epsilon-Cu$_{3}$Sn (Pmmn), -2.4% (001) biaxial strain by SevenNet-l3i5 (machine-learned potential) -> energy relative to the unstrained cell 5.268 meV/atom, mean in-plane stress, positive in tension -2.475 GPa
ferruccite (NaBF$_{4}$) (Cmcm), +1% (001) biaxial strain by LDA -> energy relative to the unstrained cell 0.695 meV/atom, mean in-plane stress, positive in tension 1.022 GPa
CuPt-ordered GaAlAs2 (R3m), +1.2% biaxial strain in the (0001) plane by GFN1-xTB (tight binding) -> energy relative to the unstrained cell 2.419 meV/atom, mean in-plane stress, positive in tension 1.400 GPa
Ga1 In3 S1 Se3 (P3m1), +1.2% (0001) biaxial strain by PET-OMat-S+D3(BJ) (machine-learned potential) -> energy relative to the unstrained cell 2.163 meV/atom, mean in-plane stress, positive in tension 0.985 GPa
Al3 C3 La1 (P6$_{3}$/mmc), (0001)-plane biaxial strain: +2.4%, cell clamped out of plane by GGA-PBEsol (remark: doubtful) -> energy relative to the unstrained cell 16.32 meV/atom
Nb1 O5 Ta1 (Pmn2$_{1}$), +1.5% (010) biaxial strain by GGA-PBEsol -> energy relative to the unstrained cell 8.533 meV/atom, mean in-plane stress, positive in tension 6.815 GPa
Al1 O4 Sc1 Zn1 (R3m), (0001)-plane biaxial strain: -3.6%, cell clamped out of plane by r²SCAN -> energy relative to the unstrained cell 41.95 meV/atom, mean in-plane stress, positive in tension -18.82 GPa
chalcopyrite CuGaSe$_{2}$, uniaxial [001] strain of +0.5% by PBEsol+D3(BJ) -> energy relative to the unstrained cell 0.086 meV/atom, uniaxial stress, positive in tension 0.252 GPa
As5 Ga3 In3 N1 (Pm), uniaxial [001] strain of -0.8% by LDA -> energy relative to the unstrained cell 0.559 meV/atom, uniaxial stress, positive in tension -0.996 GPa
Ge1 In2 O7 Si1 (Cm), +3% (001) biaxial strain by MACE-MPA-0 (machine-learned potential) -> energy relative to the unstrained cell 11.69 meV/atom, mean in-plane stress, positive in tension 4.787 GPa
Cl6 Cs1 Ge2 Rb1 (Pm), uniaxial [100] strain of +1.6% by GGA-PBEsol -> energy relative to the unstrained cell 0.130 meV/atom, uniaxial stress, positive in tension 0.234 GPa
MnFePdNi5 (P4/mmm), -1.5% biaxial strain in the (001) plane by PET-OMat-S (machine-learned potential) -> energy relative to the unstrained cell 3.398 meV/atom, mean in-plane stress, positive in tension -3.172 GPa
Al1 C4 Si1 Ti6 (P$\bar{6}$m2), +2% (0001) biaxial strain by PET-OMat-S (machine-learned potential) -> energy relative to the unstrained cell 11.10 meV/atom, mean in-plane stress, positive in tension 6.911 GPa
C1 Nb1 Ta1 (P3m1), uniaxial [0001] strain of -3% by PET-OMAD-S (machine-learned potential) -> energy relative to the unstrained cell 12.37 meV/atom, uniaxial stress, positive in tension -9.737 GPa
Ba2YGaS5 (Cmc21), -1.5% biaxial strain in the (010) plane by MACE-MPA-0+D3(BJ) (machine-learned potential) -> energy relative to the unstrained cell 2.665 meV/atom, mean in-plane stress, positive in tension -1.046 GPa
Bi1 Na1 Te2 (I4$_{1}$/amd), strained +2.25% in shear between [110] and [001] by MACE-MPA-0 (machine-learned potential) (remark: doubtful: the cells may differ in a second way, such as a distortion that only some of them made, so their differences needn't come from the stated change) -> energy relative to the unstrained cell -4.446 meV/atom, shear stress 0.087 GPa